Ti₅Cu₃ [P4/mmm], neutral Ti_{Cu} center (site 2 of 2), 32-atom host supercell by HSE06 → density of states within about 0.4 eV of the Fermi level 0.582 states/eV per atom
Ta₄Ga₂N [Pbam], neutral V_{Ta} center (15-fold site), 28-atom host supercell by r²SCAN+SOC → density of states within about 0.4 eV of the Fermi level 0.391 states/eV per atom
Hf₆ZrN₇ [C2/m], neutral Zr_{Hf} center (site 3 of 3), 42-atom host supercell by HSE06 → density of states within about 0.4 eV of the Fermi level 0.268 states/eV per atom
Sr₉YAg₄Zn₂ [Cm], far configuration by HSE06 → density of states within about 0.4 eV of the Fermi level 0.699 states/eV per atom
Ti₂As [P31m], Sc_{Ti} center (12-fold site), 1 out of 18 by PBEsol → density of states within about 0.4 eV of the Fermi level 0.873 states/eV per atom
Sr₃Pt [R-3c] by PBEsol → density of states within about 0.4 eV of the Fermi level 0.672 states/eV per atom
Ti₂HfCN₂ [P-3m1] by LDA → density of states within about 0.4 eV of the Fermi level 0.340 states/eV per atom
CrAg₃Se₄ [P-43m] by LDA → density of states within about 0.4 eV of the Fermi level 0.508 states/eV per atom, spin polarisation near the Fermi level 50.29 %, largest spin moment on one atom 1.867 μB
Sr₂Ag₄ZnAl₃ [P-4m2], neutral V_{Al} center (5-fold site), 40-atom host supercell by PBEsol → density of states within about 0.4 eV of the Fermi level 0.529 states/eV per atom
BaZnGa2Al [I-4m2] by PBEsol+U → density of states within about 0.4 eV of the Fermi level 0.354 states/eV per atom
GeSi₆C₆Sn [Cm], neutral V_{Si} center (site 4 of 6), 42-atom host supercell by r²SCAN+SOC → density of states within about 0.4 eV of the Fermi level 0.182 states/eV per atom
Zr₂ZnGa₃ [R-3m], neutral V_{Zr} center, 24-atom host supercell by PBEsol → density of states within about 0.4 eV of the Fermi level 0.445 states/eV per atom
Ag₃SnSe₄ [I-42m] by PBEsol → density of states within about 0.4 eV of the Fermi level 0.502 states/eV per atom
Sr₂PdCu₃Sn₄ [P-4m2], neutral Pd_{Sn} center (site 2 of 3), 30-atom host supercell by BLYP → density of states within about 0.4 eV of the Fermi level 0.440 states/eV per atom
WCrFe [Imma], Nb substituting for W, 1 in 12 by HSE06 → density of states within about 0.4 eV of the Fermi level 0.652 states/eV per atom
PdIn2 [I4/mcm], neutral Pd vacancy, 24-atom cell by r2SCAN → density of states within about 0.4 eV of the Fermi level 0.414 states/eV per atom